First-principles data

ordered GeSe<sub>0.75</sub>S<sub>0.25</sub> (P-1), Ir<sub>Ge</sub> center, ordered alloy, site 2i, nearest neighbors S ×1 and Se ×2, mean distance 2.53 Å, μ set to pure-element values by rev-vdW-DF2 with HSE06 band edges (remark: not checked against measurements) => defect formation enthalpy with the Fermi energy at midgap 1.43 eV, equilibrium charge state for a mid-gap Fermi level -1 e
ordered In<sub>0.25</sub>Al<sub>0.75</sub>As (P-43m), La<sub>In</sub> center, ordered compound, μ<sub>i</sub> set to the pure elements by rev-vdW-DF2 with HSE06 band edges (remark: not checked against measurements) => defect formation enthalpy with the Fermi energy at midgap -0.06 eV, equilibrium charge state for a mid-gap Fermi level 0.00 e
Ga3AlP4 (P-43m), interstitial Si, an ordered alloy, with the pure elements as reservoirs by rev-vdW-DF2 with HSE06 band edges (remark: a lower state may be missing; the guest may have taken a host atom's site; not checked against measurements) => defect formation enthalpy with the Fermi energy at midgap 4.21 eV, equilibrium charge state for a mid-gap Fermi level 0.00 e
cubic BAs (F-43m), Bi on B's site, with the pure elements as reservoirs by r2SCAN with HSE06 band edges (remark: not converged with the cell's size; not checked against measurements) => defect formation enthalpy with the Fermi energy at midgap 6.39 eV, equilibrium charge state for a mid-gap Fermi level 1 e
Al8SbAs7 (F-43m), interstitial Si, an ordered alloy, with the pure elements as reservoirs by rev-vdW-DF2 with HSE06 band edges (remark: a lower state may be missing; not checked against measurements) => defect formation enthalpy with the Fermi energy at midgap 3.06 eV, equilibrium charge state for a mid-gap Fermi level 2 e
alpha-arsenic selenide, Co<sub>As</sub> center, at the 4e position coordinated by 3 Se atoms, mean bond length 2.42 Å, using elemental reservoirs by rev-vdW-DF2 with HSE06 band edges (remark: not checked against measurements) => defect formation enthalpy with the Fermi energy at midgap 1.21 eV, equilibrium charge state for a mid-gap Fermi level 0.00 e
ceria (CeO<sub>2</sub>) (Fm-3m, #225), Ce-site Pb, μ<sub>i</sub> = μ<sub>i</sub>(pure element) for every species by rev-vdW-DF2 with HSE06 band edges (remark: not checked against measurements) => defect formation enthalpy with the Fermi energy at midgap 8.87 eV, equilibrium charge state for a mid-gap Fermi level 0.00 e
zincblende zinc sulphide, I<sub>S</sub> center, atoms exchanged with reservoirs of the pure elements by rev-vdW-DF2 with HSE06 band edges (remark: not converged with the cell's size; not checked against measurements) => defect formation enthalpy with the Fermi energy at midgap 1.50 eV, equilibrium charge state for a mid-gap Fermi level 1 e
In3AlAs4 (P-43m), K on In's site, an ordered alloy, with the pure elements as reservoirs by r2SCAN+rVV10 with HSE06 band edges + a polaron self-interaction correction (remark: not converged with the cell's size; not checked against measurements) => defect formation enthalpy with the Fermi energy at midgap 2.59 eV, equilibrium charge state for a mid-gap Fermi level -1 e
luzonite Ga3AlAs4 (P-43m), Be on Ga's site, an ordered alloy, with the pure elements as reservoirs by rev-vdW-DF2 with HSE06 band edges (remark: not checked against measurements) => defect formation enthalpy with the Fermi energy at midgap 0.07 eV, equilibrium charge state for a mid-gap Fermi level -1 e
ordered Mg<sub>0.5</sub>Zn<sub>0.5</sub>O (Pmc2<sub>1</sub>), S<sub>O</sub> center, ordered alloy, substitution at a 2a site surrounded by 2 magnesium and 2 zinc atoms on average 1.98 Å away, atoms exchanged with the pure elemental phases by r2SCAN with HSE06 band edges (remark: not checked against measurements) => defect formation enthalpy with the Fermi energy at midgap 2.71 eV, equilibrium charge state for a mid-gap Fermi level 0.00 e
tetragonal BTO, Cd<sub>Ti</sub> center, atoms exchanged with reservoirs of the pure elements by r2SCAN with HSE06 band edges (remark: the perfect host is probably unstable at 0 K; not checked against measurements) => defect formation enthalpy with the Fermi energy at midgap 7.58 eV, equilibrium charge state for a mid-gap Fermi level -2 e
rhombohedral YOF (R-3m), Br on F's site, with the pure elements as reservoirs by rev-vdW-DF2 with HSE06 band edges (remark: not checked against measurements) => defect formation enthalpy with the Fermi energy at midgap 5.99 eV, equilibrium charge state for a mid-gap Fermi level 0.00 e
YAG (yttrium aluminum garnet) (Ia-3d), Ce<sub>Al</sub> center, Wyckoff site 16a, coordination number 6 with O ligands, mean distance 1.92 Å, each chemical potential equal to the energy per atom of the pure element by r2SCAN with HSE06 band edges (remark: not converged with the cell's size; not checked against measurements) => defect formation enthalpy with the Fermi energy at midgap 0.71 eV, equilibrium charge state for a mid-gap Fermi level 1 e
Mg3CdTe4 (P-43m), Be on Mg's site, an ordered alloy, with the pure elements as reservoirs by hybrid DFT (HSE06) (remark: not checked against measurements) => defect formation enthalpy with the Fermi energy at midgap 1.36 eV, equilibrium charge state for a mid-gap Fermi level 0.00 e, defect formation energy at the valence band maximum (q = 0) 1.36 eV
ordered GeSe<sub>0.25</sub>S<sub>0.75</sub> (P-1), Cd<sub>Ge</sub> center, chemically ordered alloy, 2i position bonded to 3 sulfur atoms at 2.44 Å on average, referenced to the pure elemental phases by rev-vdW-DF2 with HSE06 band edges (remark: not checked against measurements) => defect formation enthalpy with the Fermi energy at midgap 0.07 eV, equilibrium charge state for a mid-gap Fermi level 0.00 e
Al4Sb3As (P-43m), Si on Sb's site, an ordered alloy, with the pure elements as reservoirs by rev-vdW-DF2 with HSE06 band edges (remark: not checked against measurements) => defect formation enthalpy with the Fermi energy at midgap 0.71 eV, equilibrium charge state for a mid-gap Fermi level -1 e
1T-HfS2 (P-3m1), interstitial N, with the pure elements as reservoirs by rev-vdW-DF2 with HSE06 band edges (remark: a lower state may be missing; not checked against measurements) => defect formation enthalpy with the Fermi energy at midgap 1.02 eV, equilibrium charge state for a mid-gap Fermi level -1 e
zincblende cadmium telluride (F-43m), N<sub>Te</sub> center, atoms exchanged with reservoirs of the pure elements by rev-vdW-DF2 with HSE06 band edges (remark: not checked against measurements) => defect formation enthalpy with the Fermi energy at midgap 2.53 eV, equilibrium charge state for a mid-gap Fermi level -1 e
cubic perovskite STO, Ca<sub>Ti</sub> center, atoms exchanged with reservoirs of the pure elements by r2SCAN with HSE06 band edges (remark: not checked against measurements) => defect formation enthalpy with the Fermi energy at midgap 4.89 eV, equilibrium charge state for a mid-gap Fermi level -2 e
YAl<sub>3</sub>N<sub>4</sub> (Cm), Rh<sub>Al</sub> center, ordered-alloy cell, site 2a, N coordination number 4, mean distance to these N atoms 1.95 Å, with elemental reference states as the atomic chemical potentials by rev-vdW-DF2 with HSE06 band edges (remark: not checked against measurements) => defect formation enthalpy with the Fermi energy at midgap 5.47 eV, equilibrium charge state for a mid-gap Fermi level 0.00 e
zircon (ZrSiO<sub>4</sub>), Ta<sub>i</sub> center, atoms exchanged with reservoirs of the pure elements by r2SCAN with HSE06 band edges (remark: a lower state may be missing; an unsure finite-size correction; not checked against measurements) => defect formation enthalpy with the Fermi energy at midgap 4.22 eV, equilibrium charge state for a mid-gap Fermi level 3 e
zinc-blende CdS (F-43m), Gd on Cd's site, with the pure elements as reservoirs by r2SCAN with HSE06 band edges (remark: the guest's 4f shell is frozen; not checked against measurements) => defect formation enthalpy with the Fermi energy at midgap -3.36 eV, equilibrium charge state for a mid-gap Fermi level 1 e
rhombohedral bismuth(III) selenide, Zr<sub>Bi</sub> center, atoms exchanged with reservoirs of the pure elements by hybrid DFT (HSE06) (remark: a hybrid suits this metal reservoir poorly; not checked against measurements) => defect formation enthalpy with the Fermi energy at midgap -3.41 eV, equilibrium charge state for a mid-gap Fermi level 1 e, defect formation energy at the valence band maximum (q = +1) -3.83 eV
tetragonal hafnia, Rh<sub>Hf</sub> center, atoms exchanged with reservoirs of the pure elements by hybrid DFT (HSE06) (remark: a hybrid suits this metal reservoir poorly; not checked against measurements) => defect formation enthalpy with the Fermi energy at midgap 9.31 eV, equilibrium charge state for a mid-gap Fermi level -1 e, defect formation energy at the valence band maximum (q = +2) 6.50 eV, defect formation energy at the valence band maximum (q = 0) 9.95 eV, defect formation energy at the valence band maximum (q = -1) 12.48 eV, defect formation energy at the valence band maximum (q = -2) 15.77 eV
MgAl2O4 spinel (Fd-3m), K on Al's site, with the pure elements as reservoirs by hybrid DFT (HSE06) (remark: not checked against measurements) => defect formation enthalpy with the Fermi energy at midgap 8.37 eV, equilibrium charge state for a mid-gap Fermi level -2 e, defect formation energy at the valence band maximum (q = +2) 11.21 eV, defect formation energy at the valence band maximum (q = +1) 11.32 eV, defect formation energy at the valence band maximum (q = 0) 12.11 eV, defect formation energy at the valence band maximum (q = -1) 13.71 eV
dysprosia (Dy<sub>2</sub>O<sub>3</sub>) (Ia-3), substitutional vanadium on the dysprosium site, Wyckoff position 24d, 6 O neighbors, mean distance 2.28 Å, chemical potentials referenced to the elemental phases (Δμ<sub>i</sub> = 0) by hybrid DFT (HSE06) (remark: a hybrid suits this metal reservoir poorly; the guest's 4f shell is frozen; not checked against measurements) => defect formation enthalpy with the Fermi energy at midgap 2.75 eV, equilibrium charge state for a mid-gap Fermi level 0.00 e, defect formation energy at the valence band maximum (q = +2) -1.81 eV, defect formation energy at the valence band maximum (q = +1) 0.06 eV, defect formation energy at the valence band maximum (q = 0) 2.75 eV, defect formation energy at the valence band maximum (q = -1) 7.20 eV
ScAl7N8 (Cm), Ir on Sc's site, an ordered alloy, with the pure elements as reservoirs by rev-vdW-DF2 with HSE06 band edges (remark: not checked against measurements) => defect formation enthalpy with the Fermi energy at midgap 7.44 eV, equilibrium charge state for a mid-gap Fermi level 1 e
MgZnSe2 (P-4m2), interstitial Co, an ordered alloy, with the pure elements as reservoirs by r2SCAN+rVV10 with HSE06 band edges (remark: a lower state may be missing; not checked against measurements) => defect formation enthalpy with the Fermi energy at midgap 1.70 eV, equilibrium charge state for a mid-gap Fermi level 1 e
ordered Mg<sub>0.125</sub>Zn<sub>0.875</sub>Se (F-43m), Bi<sub>Mg</sub> center, ordered compound, μ<sub>i</sub> set to the pure elements by hybrid DFT (HSE06) (remark: not checked against measurements) => defect formation enthalpy with the Fermi energy at midgap 3.47 eV, equilibrium charge state for a mid-gap Fermi level 1 e, defect formation energy at the valence band maximum (q = +1) 2.23 eV, defect formation energy at the valence band maximum (q = 0) 4.41 eV
ordered Ga<sub>0.25</sub>Al<sub>0.75</sub>P (P-43m), W<sub>Al</sub> center, ordered compound, μ<sub>i</sub> set to the pure elements by r2SCAN with HSE06 band edges (remark: not checked against measurements) => defect formation enthalpy with the Fermi energy at midgap 3.43 eV, equilibrium charge state for a mid-gap Fermi level 1 e
Al<sub>7</sub>BN<sub>8</sub> (Cm), Fe<sub>B</sub> center, ordered compound, μ<sub>i</sub> set to the pure elements by rev-vdW-DF2 with HSE06 band edges (remark: not checked against measurements) => defect formation enthalpy with the Fermi energy at midgap 1.40 eV, equilibrium charge state for a mid-gap Fermi level 0.00 e